## InAl2AsP2 in P3m1, no. 156
QSGW results
calculated E_gap: 2.36 eV

## NaBrF2 in P63/mmc, no. 194
DFT-PBEsol results
average volume per atom: 18.3 Å^3/atom